Computed values

According to r²SCAN+rVV10, the reaction [C11H19O2]* + Mo(CO)6 → [C11H19O2]Mo(CO)5* + CO at a full inhibitor layer of 2,2,6,6-tetramethyl-3,5-heptanedione (enol) (bound by Hthd → C11H19O2* + ½ H2; 1.7 per nm²), less one molecule per cell, on bare TiN(100) (1.78 nm² cell) (remark: not checked against measurements; a lower path may exist; from a constrained structure, not a true saddle; its electronic state is in doubt) has a transition-state energy relative to the separated reactants of 2.24 eV and a ΔE‡ (from the adsorbed state) of 3.91 eV.
At the transition-state theory on HSE06-D3(BJ)//r²SCAN+rVV10 level, the reaction O-H* + MoCl5 → O-MoCl4* + HCl at a full inhibitor layer of benzoic acid (bound by PhCOOH + OH* → C7H5O2* + H2O; 3.4 per nm²), less one molecule per cell, on amorphous SiO2 film surface with an areal OH density of 4.1/nm² (10 Pa gas pressure, 1.45 nm² cell) (remark: not checked against measurements; one patch of a glass that a learned potential made; the slab has a lower form; with estimated vibrations) shows a log10 of the net rate per site in s⁻¹ at 250 °C, ignoring competing reactions of -4.9, a log10 of the net rate per site in s⁻¹ at 400 °C, ignoring competing reactions of -4.1 and a log10 of the net rate per site in s⁻¹ at 550 °C, ignoring competing reactions of -3.6.